First-principles data

At the hybrid DFT (HSE06) level, an nitrogen vacancy in an O-rich TiN(111)/a-HfO₂/TiN(111) stack (5.2 additional O per nm²) (6-fold Ti-coordinated site in the electrode, 3.6 Å from interface 1, 8.6×10¹³ cm⁻²) (remark: one site in one model; run without spin; not checked against measurements) shows a formation energy at the electrode's Fermi level (against N2 molecules) of 2.68 eV.